MACE-MPA-0+D3(BJ) (machine-learned potential) predicts that NbOBrI (C2) has a min. optical phonon freq. at Γ (imag. as negative) of 48.46 cm^-1.

r2SCAN meta-GGA predicts that Mg2SnS3 (Immm) has a min. optical phonon freq. at Γ (imag. as negative) of 67.37 cm^-1.

DFT (PBEsol) predicts that TiVGe2Si2 (F222) has a min. optical phonon freq. at Γ (imag. as negative) of 126.8 cm^-1.

MACE-MPA-0 (machine-learned potential) predicts that CoCuAl3 (P3m1) has a min. optical phonon freq. at Γ (imag. as negative) of 164.7 cm^-1.

DFT (PBEsol) predicts that AgCuClBr (P3m1) has a min. optical phonon freq. at Γ (imag. as negative) of 24.17 cm^-1.

DFT (PBE) gives TaNbAsP (P3m1) a min. optical phonon freq. at Γ (imag. as negative) of 171.2 cm^-1.

SevenNet-0+D3(BJ) (machine-learned potential) gives PbSiAs2 (R3m) a min. optical phonon freq. at Γ (imag. as negative) of 14.23 cm^-1.

PET-MAD-S 1.6 (machine-learned potential) gives Hf2V2CN3 (C2/m) a min. optical phonon freq. at Γ (imag. as negative) of 115.2 cm^-1.